## vapor-phase Pt(PF3)3 splitting into neutral Pt(PF3)2 and PF3 fragments
r2SCAN-D4//ωB97X-D3(BJ) results
remark: not checked against measurements
BDE at 0 K: 1.50 eV

## gas-phase ReH2 fragmenting into ReH and atomic hydrogen
r2SCAN-D4//ωB97X-D3(BJ) results
remark: not checked against measurements; a ground state's spin is unsure
BDE at 0 K: 2.85 eV

## the gas-phase dissociation IF3 → IF2 + F
ωB97M-V//ωB97X-D3(BJ) results
remark: not checked against measurements
BDE at 0 K: 2.97 eV

## gas-phase ScCl2I fragmenting into ScClI and atomic chlorine
PBE0-D3(BJ)//ωB97X-D3(BJ) results
remark: not checked against measurements
BDE at 0 K: 5.10 eV

## vapor-phase C2H3 splitting into neutral CH2 and CH fragments, parent molecule: vinyl radical
r2SCAN-D4//ωB97X-D3(BJ) results
remark: not checked against measurements
BDE at 0 K: 7.12 eV

## gas-phase dissociation SnEt3Cl → SnEt2Cl + C2H5
PBE0-D3(BJ)//ωB97X-D3(BJ) results
remark: not checked against measurements
BDE at 0 K: 2.61 eV

## gas-phase dissociation IrCp(CO) → IrCp + CO
ωB97M-V//ωB97X-D3(BJ) results
remark: not checked against measurements; far from the other functionals; a ground state's spin is unsure
BDE at 0 K: 2.75 eV

## gas-phase dissociation PH2Et → PHEt + H
ωB97M-V//ωB97X-D3(BJ) results
remark: not checked against measurements
BDE at 0 K: 3.47 eV

## gas-phase WH2F3 fragmenting into WHF3 and atomic hydrogen
B2GP-PLYP-D3(BJ)//ωB97X-D3(BJ) results
remark: not checked against measurements
BDE at 0 K: 2.10 eV

## the gas-phase dissociation SiHFCl → SiHF + Cl
ωB97M-V//ωB97X-D3(BJ) results
remark: not checked against measurements
BDE at 0 K: 3.27 eV

## gas-phase SiF(NH2)3 fragmenting into Si(NH2)3 and atomic fluorine
PBE0-D3(BJ)//ωB97X-D3(BJ) results
remark: not checked against measurements
BDE at 0 K: 6.77 eV

## gas-phase dissociation AlMe2F → AlMe2 + F
B2GP-PLYP-D3(BJ)//ωB97X-D3(BJ) results
remark: not checked against measurements
BDE at 0 K: 6.89 eV

## the gas-phase dissociation GeOCl → GeO + Cl
PBE0-D3(BJ)//ωB97X-D3(BJ) results
remark: not checked against measurements
BDE at 0 K: 1.61 eV

## gas-phase dimer dissociation [ZnCl2]2 → 2 ZnCl2
PBE0-D3(BJ)//ωB97X-D3(BJ) results
remark: not checked against measurements
BDE at 0 K: 0.92 eV

## gas-phase dissociation SiCp → Si + Cp
r2SCAN-D4//ωB97X-D3(BJ) results
remark: not checked against measurements
BDE at 0 K: 3.05 eV

## the gas-phase dissociation SiF2(OtBu) → SiF2 + OtBu
PBE0-D3(BJ)//ωB97X-D3(BJ) results
remark: not checked against measurements
BDE at 0 K: 2.96 eV